[DFT (r2SCAN)] MgRh3B in Pm-3m: reflectivity for light of wavelength 450 nm = 58 %, reflectivity for light of wavelength 550 nm = 62 %, reflectivity for light of wavelength 633 nm = 59 %, reflectivity for light of wavelength 650 nm = 57 %
[r2SCAN+rVV10] SrCaCuAl in R3m: reflectivity for light of wavelength 450 nm = 59 %, reflectivity for light of wavelength 550 nm = 64 %, reflectivity for light of wavelength 633 nm = 71 %, reflectivity for light of wavelength 650 nm = 70 %
[DFT (r2SCAN)] CuNbSe2 in P21/m: reflectivity for light of wavelength 450 nm = 40 %, reflectivity for light of wavelength 550 nm = 35 %, reflectivity for light of wavelength 633 nm = 34 %, reflectivity for light of wavelength 650 nm = 34 %
[DFT (r2SCAN)] hexagonal ScMgGe in P-62m, no. 189: reflectivity for light of wavelength 450 nm = 54 %, reflectivity for light of wavelength 550 nm = 51 %, reflectivity for light of wavelength 633 nm = 49 %, reflectivity for light of wavelength 650 nm = 48 %